Calculated properties

We ran HSE06 + spin-orbit coupling on holes in BaSrGaGeN (P21/m) and found that its thermopower at 900 K for a doping level of 1e+18 cm⁻³ is 130 μV/K, its thermopower at 900 K for a doping level of 1e+19 cm⁻³ is 219 μV/K, its thermopower at 900 K for a doping level of 1e+20 cm⁻³ is 200 μV/K and its thermopower at 900 K for a doping level of 1e+21 cm⁻³ is 54 μV/K. We ran r²SCAN on Ca5Al2Si2N8 (Pbcn) and found that its first moment of the normalized calcium partial phonon density of states is 214 cm⁻¹, its first moment of the normalized aluminum partial phonon density of states is 441 cm⁻¹, its first moment of the normalized silicon partial phonon density of states is 519 cm⁻¹ and its first moment of the normalized nitrogen partial phonon density of states is 522 cm⁻¹. We ran r2SCAN+rVV10 on monoclinic PtGe2Te2S2 (C2/m) (at 300 kelvin) and found that its lattice thermal conductivity along the a axis is 13 W m-1 K-1, its b-axis lattice thermal conductivity is 18 W m-1 K-1 and its κL along c is 4.1 W m-1 K-1. We ran r²SCAN on delta-Y2S3 and found that its shortest Y–S bond length is 2.63 Å. When triclinic CuPt2F12 (P-1) is calculated with r2SCAN+rVV10, the density of states at the Fermi level with spin-orbit coupling is 0.53 per eV per atom and the cohesion energy calculated with SO coupling is 3.25 eV per atom. When hexagonal LiYGa4 (P-6m2) is calculated with HSE06 + spin-orbit coupling, the number density of carriers of each sign without doping at 300 K is 2.6e+20 cm^-3, the number density of carriers of each sign without doping at 600 K is 2.8e+20 cm^-3 and the number density of carriers of each sign without doping at 900 K is 3.1e+20 cm^-3. We ran r²SCAN on cubic ScNi4Au (F-43m) and found that its upper limit of the phonon spectrum is 353 cm⁻¹, its average phonon frequency is 179 cm⁻¹, its Debye temperature from the mean phonon frequency is 343 K, its largest gap in the vibrational density of states (VDOS) is 11 cm⁻¹, its zero-point energy is 33.2 meV per atom and its isochoric specific heat capacity (298 K) is 0.293 J/(g K). When weberite-type Sm3TaO7 (C2221) is calculated with r²SCAN (remark: signs depend on the cell's orientation), the purely electronic Pockels coefficient r41 is 0.04 pm/V, the purely electronic Pockels coefficient r63 is 0.03 pm/V and the purely electronic Pockels coefficient r52 is 0.04 pm/V.